Simulation summary

With DFT (r2SCAN), we obtain for monoclinic K5AgPb3I12 (Pm) a volume per atom of 48.9 A^3/atom. With hybrid DFT (HSE06), we obtain for Tb2Hf2O7 (Ama2) (remark: 4f levels left out) a calculated E_g^dir of 5.57 eV.